| Formula | System | Functional | Remark | Result |
|---|---|---|---|---|
| OH⁻-induced splitting of Ge(OH)F₂-SiH₃ (SiGe model cluster) at its Ge–Si bond under aqueous conditions | 3 further explicit waters, etchant at 1 mol/L, associative path | ωB97M-V/SMD//B3LYP-D4 | this method missed its lab check | ΔEel(separated reactants → reactant complex) -81.2 kJ mol⁻¹; electronic energy of the first transition state (Ge–O bond formation with hydrogen transfer) with respect to the isolated reactants -61.1 kJ mol⁻¹; ΔEel(separated reactants → intermediate adduct) -134.5 kJ mol⁻¹; relative electronic energy of transition state 2 (Ge-Si scission and H transfer, separated reactants as zero) 28.7 kJ mol⁻¹; product complex (PC) electronic energy relative to infinitely separated reactants -156.3 kJ mol⁻¹ |
| Si(OSiH₃)(SiH₃)₂-H + H2O (aq, NH₃-assisted), Si-H bond cleavage (native oxide of Si cluster) | 3 further explicit waters, etchant at 1 mol/L, associative path | ωB97M-V/SMD//B3LYP-D4 | this method missed its lab check | ΔEel(separated reactants → reactant complex) -29.2 kJ mol⁻¹; electronic energy of the first transition state (Si–O bond formation with hydrogen transfer) with respect to the isolated reactants -8.8 kJ mol⁻¹; ΔEel(separated reactants → intermediate adduct) -31.4 kJ mol⁻¹; electronic energy of the second transition state (Si–H bond breaking with hydrogen transfer) with respect to the isolated reactants 10.0 kJ mol⁻¹; product complex (PC) electronic energy relative to infinitely separated reactants -93.2 kJ mol⁻¹ |
| the aqueous cleavage of the Hf-O bond of Hf(OH)F2-OHf(OH)3 (a cluster model of HfO2) by OH⁻ | 3 further explicit waters, etchant at 1 mol/L, hydrolysis | ωB97M-V/SMD//B3LYP-D4 | this method missed its lab check; includes the metal's uptake of water; the metal may hold too few waters; forms with a further bridge, which can be much lower, were left out | ΔEel(separated reactants → reactant complex) -255.5 kJ mol⁻¹; relative electronic energy of the Hf–O cleavage transition state (separated reactants as zero) -196.3 kJ mol⁻¹; product complex (PC) electronic energy relative to infinitely separated reactants -201.3 kJ mol⁻¹ |
| H₂O₂-mediated oxidation of the silicon model compound SiH(SiH₃)(OH)–H at the Si–H bond in aqueous solution | 3 further explicit waters, etchant at 1 mol/L, multistep oxidation | ωB97M-V/SMD//B3LYP-D4 | this method missed its lab check | ΔEel(separated reactants → reactant complex) -32.0 kJ mol⁻¹; electronic energy of the first transition state (Si–O bond formation with hydrogen transfer) with respect to the isolated reactants 19.1 kJ mol⁻¹; ΔEel(separated reactants → intermediate adduct) 18.6 kJ mol⁻¹; ΔE_TS2 vs. isolated reactants, H-O formation + Si-H scission + O-O scission + H transfer 69.7 kJ mol⁻¹; product complex (PC) electronic energy relative to infinitely separated reactants -487.6 kJ mol⁻¹ |
| Sc–N bond cleavage in ScCl₂(H₂O)-NHSc(OH)₂(H₂O) (a cluster model of ScN) by HF together with H₃O⁺ in aqueous solution | 3 further explicit waters, etchant at 1 mol/L, its parts already together, a path on which the metal first binds the new group | ωB97M-V/SMD//B3LYP-D4 | this method missed its lab check; includes the metal's uptake of water; the metal may hold too few waters; forms with a further bridge, which can be much lower, were left out | ΔEel(separated reactants → reactant complex) -260.2 kJ mol⁻¹; Eel(TS1, Sc-F formation) − Eel(separated reactants) -234.3 kJ mol⁻¹; electronic energy of the pre-cleavage intermediate bearing a new non-water ligand on the metal, referenced to the free reactants -295.6 kJ mol⁻¹; product complex (PC) electronic energy relative to infinitely separated reactants -355.3 kJ mol⁻¹ |
| the aqueous oxidation of the Si-C bond of Si(OSiH3)(OH)2-CH3 (a cluster model of a low-k organosilicate) by peracetic acid | 3 further explicit waters, etchant at 1 mol/L, multistep oxidation | ωB97M-V/SMD//B3LYP-D4 | this method missed its lab check | ΔEel(separated reactants → reactant complex) -45.9 kJ mol⁻¹; Eel(TS1) − Eel(separated reactants) for Si–O bond formation with 4 H transfers 38.0 kJ mol⁻¹; ΔEel(separated reactants → intermediate adduct) -1.9 kJ mol⁻¹; product complex (PC) electronic energy relative to infinitely separated reactants -386.2 kJ mol⁻¹ |
| Si–O scission in Si(OH)F₂-OH(aq) by H₃PO₄ + H₃O⁺ | 3 further explicit waters, etchant at 1 mol/L, its parts already together, associative path | ωB97M-V/SMD//B3LYP-D4 | this method missed its lab check | ΔEel(separated reactants → reactant complex) -46.6 kJ mol⁻¹; Eel(TS1, Si-O formation) − Eel(separated reactants) -28.6 kJ mol⁻¹; electronic energy of INT1 (adduct) relative to the isolated reactants -56.6 kJ mol⁻¹; ΔE_elec of the H-transfer transition state TS2 vs. separated reactants -27.8 kJ mol⁻¹; ΔE_elec of INT2 (adduct) vs. separated reactants -37.5 kJ mol⁻¹; ΔEel of the Si–O bond-breaking transition state TS3 vs. separated reactants -31.7 kJ mol⁻¹ |
| reaction of H₃PO₄(aq) with the low-k SiOCH model cluster Si(CH₃)(OH)₂-OSiH₃ that cleaves the Si–O bond | no further explicit waters, etchant at 1 mol/L, direct path with no adduct | ωB97M-V/SMD//B3LYP-D4 | this method missed its lab check | ΔEel(separated reactants → reactant complex) -44.1 kJ mol⁻¹; electronic energy of the transition state relative to the separated reactants (Si-O forms, Si-O breaks and H transfer) 36.8 kJ/mol; product complex (PC) electronic energy relative to infinitely separated reactants -32.9 kJ mol⁻¹ |
| cleavage of the Si–N bond in the silicon nitride model cluster Si(OH)F₂-NHSiH₃ by aqueous HF₂⁻ in the presence of NH₄⁺ | 3 further explicit waters, etchant at 1 mol/L, its parts already together, associative path | ωB97M-V/SMD//B3LYP-D4 | this method missed its lab check | ΔEel(separated reactants → reactant complex) -43.3 kJ mol⁻¹; Eel(TS1, Si-F formation) − Eel(separated reactants) -41.3 kJ mol⁻¹; electronic energy of INT1 (adduct) relative to the isolated reactants -72.8 kJ mol⁻¹; electronic energy ΔE of the second TS (transfer of 2 H) measured from the separated reactants -46.7 kJ mol⁻¹; ΔE_elec of INT2 (adduct) vs. separated reactants -87.1 kJ mol⁻¹; E_elec of the Si–O bond-forming transition state TS3 relative to the sum of the isolated reactant energies -68.6 kJ mol⁻¹ |
| aqueous Si-Br bond hydrolysis in the halogen-etched Si model cluster Si(SiH₃)₃-Br | 6 further explicit waters, in pure water, associative path | ωB97M-V/SMD//B3LYP-D4 | this method missed its lab check | ΔEel(separated reactants → reactant complex) -31.0 kJ mol⁻¹; ΔEel(separated reactants → intermediate adduct) -50.1 kJ mol⁻¹; relative electronic energy of transition state 2 (Si-Br scission and H transfer, separated reactants as zero) -47.3 kJ mol⁻¹; product complex (PC) electronic energy relative to infinitely separated reactants -65.9 kJ mol⁻¹ |
| the aqueous oxidation of the Si-H bond of SiH(SiH3)2-H (a cluster model of silicon) by H2O2 | 1 further explicit water, etchant at 1 mol/L, multistep oxidation | ωB97M-V/SMD//B3LYP-D4 | this method missed its lab check | ΔEel(separated reactants → reactant complex) -15.1 kJ mol⁻¹; Eel(TS1, Si-O formation) − Eel(separated reactants) 90.2 kJ mol⁻¹; ΔEel(separated reactants → intermediate adduct) 85.4 kJ mol⁻¹; Eel(TS2) − Eel(separated reactants) for H-O bond formation and Si-H and O-O bond cleavage 112.2 kJ mol⁻¹; product complex (PC) electronic energy relative to infinitely separated reactants -439.0 kJ mol⁻¹ |